crystal  space group  case  method  remark  result
tetragonal SrNi2Ge2  I4/mmm  -  GGA-PBE  -  V/N 18.3 A^3/atom
In2AlSb2As  P3m1  +2.4% biaxial strain in the (0001) plane  PET-MAD-S 1.6 (machine-learned potential)  -  lowest ω_opt(Γ) (< 0 if imaginary) 33.60 cm^-1
NbSe2  -  freestanding sheet, strained -0.5% along both in-plane axes  GFN1-xTB (tight binding)  -  calculated energy gap 0.00 eV
monoclinic TiSi3O8  C2  -  GGA-PBEsol  -  ΔE_f -2.91 eV/atom
CdCo3O4  P-4m2  -  GGA-PBE  not the ground state  V/N 12.7 A^3/atom
tetragonal Zr2CN  P4/mmm  +2.25% uniaxial strain parallel to [100]  r²SCAN  without LO-TO splitting  maximum zone-center phonon frequency (no LO-TO splitting) 517 cm^-1
tetragonal NaGdGa6  P4/mmm  -  GGA-PBE  -  V/N 19.8 A^3/atom
orthorhombic NiSi  Pmmn  -  LDA  -  lowest ω_opt(Γ) (< 0 if imaginary) 191.9 cm^-1
tetragonal ZrTaPtZn  P4mm  -  GGA-PBE  -  ΔE_f -0.34 eV/atom
trigonal ordered GaTe0.75Se0.25  P3m1  +1% uniaxial strain parallel to [0001]  HSE06@PBE  -  calculated E_g (direct) 0.970 eV
cubic TiV4Mo  F-43m  +1.6% uniaxial strain parallel to [001]  GGA-PBEsol  -  density of states within about 0.2 eV of the Fermi energy 1.339 states/eV per atom; E_strained − E_unstrained 1.050 meV per atom; uniaxial stress (tension positive) 1.827 GPa
monoclinic HfSSe  C2/m  -  PBE+D3(BJ)  -  G_Hill 27.03 GPa; E_Hill 65.07 GPa